DFT results

Compound; Case; Functional; Remark; Result
amorphous indium gallium oxide with an atomic In:Ga ratio of 1:1; In atom (bonded to 5 O at 2.03 to 2.29 Å), no defects, quench #5; LAK on r2SCAN geometries; "such values missed their lab check, which had only other elements; a learned potential made the glass"; quadrupole coupling C_Q of ¹¹⁵In 205 MHz
GeO2 with an amorphous structure; reaction Ge-O + HBr → Ge-Br + H-O of one molecule with one Ge-O bond, one bond selected for low ETS, r = 1.74 Å, CN(attacked Ge) = 4 O, CN(leaving O) = 2 Ge, θ(Ge–O–Ge) = 131°; r2SCAN+rVV10; "this method missed its lab check on reaction energies; a learned potential made the glass; the attacked bond doesn't fully break"; reaction energy (from the free gas and the empty glass, negative if favourable) -0.39 eV